triclinic ordered Hf0.5Zr0.5O2 (space group P-1, No. 2), magnesium incorporated on the zirconium sublattice, alloy with an ordered atomic arrangement
functional: DD-RSH-CAM
remark: a further charge may be stable
maximum stable charge state, q_max: 2 e
minimum stable charge state: -2 e

α-Al2O3 (space group R-3c), Re on Al's site
functional: HSE06
remark: the carriers may be the host's own; a charge may not be stable
maximum stable charge state, q_max: 4 e

3C-SiC, scandium incorporated on the carbon sublattice
functional: DD-RSH-CAM
remark: a charge may not be stable; this method missed its lab check
maximum stable charge state, q_max: 4 e

h-BN, gold incorporated on the boron sublattice
functional: HSE06
maximum stable charge state, q_max: 1 e
minimum stable charge state: -2 e

MgO, chromium incorporated on the magnesium sublattice
functional: DD-RSH-CAM
remark: this method missed its lab check
maximum stable charge state, q_max: 2 e
minimum stable charge state: -1 e

c-BAs, copper incorporated on the boron sublattice
functional: DD-RSH-CAM
remark: this method missed its lab check
maximum stable charge state, q_max: 1 e
minimum stable charge state: -2 e

Ge, zinc at a substitutional site
functional: HSE06
remark: a further charge may be stable; this method missed its lab check
maximum stable charge state, q_max: 0.00 e
minimum stable charge state: -2 e

Sb substituting for W in free-standing monolayer 2H-WSe2
functional: dielectric-dependent range-separated hybrid r2SCAN
remark: a charge is only barely stable
highest thermodynamically stable charge state: 1 e
lowest stable charge state: -2 e

diamond (C), gold at a substitutional site
functional: DD-RSH-CAM
maximum stable charge state, q_max: 2 e
minimum stable charge state: -2 e

B-Ta2O5 (space group C2/c), La on Ta's site
functional: DD-RSH-CAM
maximum stable charge state, q_max: 4 e
minimum stable charge state: -2 e

ZnTe (space group F-43m), interstitial Co
functional: r2SCAN+rVV10 with HSE06 band edges
remark: a lower state may be missing; a further charge may be stable
maximum stable charge state, q_max: 1 e

monoclinic HfO2, interstitial hydrogen
functional: r2SCAN with HSE06 band edges
remark: a lower state may be missing
maximum stable charge state, q_max: 1 e
minimum stable charge state: -1 e

ferroelectric orthorhombic ZrO2, copper incorporated on the zirconium sublattice
functional: DD-RSH-CAM
remark: the carriers may be the host's own; a charge may not be stable; a further charge may be stable; this method missed its lab check
maximum stable charge state, q_max: 4 e

2H-MoS2 (space group P63/mmc), Gd on Mo's site
functional: r2SCAN+rVV10 with HSE06 band edges
remark: this method missed its lab check
maximum stable charge state, q_max: 0.00 e

cubic Y2O3 (space group Ia-3), interstitial Pt
functional: DD-RSH-CAM
remark: a further charge may be stable; a lower state may be missing; this method missed its lab check
maximum stable charge state, q_max: 4 e

ferroelectric LiTaO3 (space group R3c), Hf on Ta's site
functional: r2SCAN with HSE06 band edges
remark: the carriers may be the host's own; a charge may not be stable; this method missed its lab check
maximum stable charge state, q_max: 3 e